First-principles data

When the neutral H interstitial in In$_{2}$NP (P3m1) (32-atom simulation cell, with respect to the elemental phases) is calculated with r²SCAN, the formation energy is -0.05 eV.
When a neutral In vacancy (site 2 of 3) in In3Ga2Al3As8 (Cm) (48-atom cell, from the pure elements) is calculated with PBEsol (remark: doubtful), the formation energy is 2.88 eV.